First-principles data

According to r2SCAN+U, Br3Ce3O6Ta in No. 176 has a density of states at the Fermi energy of 1.07 per eV per atom.
According to r2SCAN, Fe4CuZn4 in I4/mmm has a ρλ figure of merit along the worst transport axis of 13.0 ×10⁻¹⁶ Ω m² and a transport spin polarization Pt of 65 %.
According to r2SCAN, Ga5Mo in No. 182 has a minimum Ga–Ga interatomic distance of 2.73 angstrom and a nearest-neighbour bond length d(Mo–Ga) of 2.73 angstrom.
According to r2SCAN, AlGaSi2Sr3 in No. 44 has a C11 of 121 GPa, a C12 of 17.1 GPa, a C13 of 21.9 GPa, a C22 of 82.8 GPa, a C23 of 24.0 GPa and a C33 of 93.9 GPa.
According to r2SCAN, TmMn6Sn6 in P6/mmm has a 5p-projected electron count per Sn site in the occupied bands of 3.0 and a normalized first moment of the occupied Sn 5p projected density of states about EF of -3.29 eV.
According to r2SCAN, AlSr2Zn3 in No. 8 has a C46 of 6.0 GPa.
According to r2SCAN, In3S4 in No. 227 has a density of states at the Fermi energy of 0.32 per eV per atom.
According to r2SCAN, CaMg8Zn4 in No. 139 has a spectral reflectance R(λ) at 450 nm of 80 %, a spectral reflectance R(λ) at 550 nm of 80 %, a spectral reflectance R(λ) at 633 nm of 80 % and a spectral reflectance R(λ) at 650 nm of 79 %.
At the r2SCAN level, FeIr6Ti5 in No. 71 shows an abs(m_spin) on Fe (SOC) of 2.94 μB and a total spin moment (SOC included) of 1.95 μB per formula unit.
At the r2SCAN+rVV10 level, Br6CaMg2 in No. 12 shows a 4p-projected electron count per Br site in the occupied bands of 5.7 and a centre of gravity of the occupied Br 4p states with respect to the top of the valence band of -1.43 eV.
At the r2SCAN with spin–orbit coupling level, ClFLi2 in No. 129 shows a magnitude of the valence-band spin splitting of 0.00 meV, a valence-band linear Rashba/Dresselhaus spin-splitting coefficient of 0.00 eV Å, a spin splitting of the conduction band of 0.00 meV and a CB spin-splitting coefficient α of 0.00 eV Å.
According to r2SCAN, Pt5InSb in P4/mmm has an ε′(633 nm) of -7.8 and an ε″(633 nm) of 35.
According to r2SCAN, BaMgPtZn2 in No. 44 has a ⟨q_Bader⟩(Ba) of 1.22 e, a ⟨q_Bader⟩(Mg) of 1.42 e, a ⟨q_Bader⟩(Pt) of -1.76 e and a ⟨q_Bader⟩(Zn) of -0.44 e.
According to r2SCAN, AcAlO6W in No. 163 has a computed direct band gap with SOC of 3.31 eV.
At the r2SCAN level, Ni2Yb in No. 227 shows a volume dependence of the magnetic moment, ∂ln m/∂ln V of 1.63 and a hydrostatic bulk modulus of 120 GPa.
At the r2SCAN level, BIrPd in No. 11 shows an Ir 5d contribution to N(EF) in states per eV per Ir atom of 0.44, a Pd 4d contribution to N(EF) in states per eV per Pd atom of 0.32 and a B 2p contribution to N(EF) in states per eV per B atom of 0.079.
At the r2SCAN level, Te2O5 in P21 shows an avg. Bader vol. (Te) of 14.0 Å^3 and an avg. Bader vol. (O) of 14.4 Å^3.
At the r2SCAN level, Pt2RhS4 in No. 74 shows a Pt 5d contribution to N(EF) in states per eV per Pt atom of 0.57, a Rh 4d contribution to N(EF) in states per eV per Rh atom of 0.46 and a S 3p contribution to N(EF) in states per eV per S atom of 0.44.
According to r2SCAN, In6LaY5 in No. 71 has an ε′(633 nm) of -4.1 and an ε″(633 nm) of 26.
At the r2SCAN level, MoO6Sr2Zn in No. 14 shows an avg. Bader vol. (Sr) of 15.7 Å^3, an avg. Bader vol. (Zn) of 8.4 Å^3, an avg. Bader vol. (Mo) of 8.2 Å^3 and an avg. Bader vol. (O) of 12.7 Å^3.
According to r2SCAN, Rh2SnSi in Pmmn has a B0 of 168 GPa.
At the r2SCAN level, GaLuNi in No. 62 shows a C44 of 53.6 GPa, a C55 of 20.3 GPa and a C66 of 36.2 GPa.
At the r2SCAN level, LiO2Pr in No. 14 (remark: 4f levels left out) shows a slope of Eg versus pressure of -10.7 meV/GPa, a computed band-gap deformation potential dE_g/d ln V of 1.16 eV, a computed volume deformation potential of the minimum direct band gap of 1.17 eV and a hydrostatic bulk modulus of 108 GPa.
According to r2SCAN, Cu4MgSr in No. 216 has an avg. Bader vol. (Sr) of 17.0 Å^3, an avg. Bader vol. (Mg) of 7.7 Å^3 and an avg. Bader vol. (Cu) of 18.6 Å^3.